| formula | symmetry | system | theory | nearest-neighbor K-S distance (charge state +1) [angstrom] |
|---|---|---|---|---|
| tungstenite (tungsten(IV) sulfide) | P6_3/mmc | K in an interstitial position | DD-RSH-CAM | 2.65 |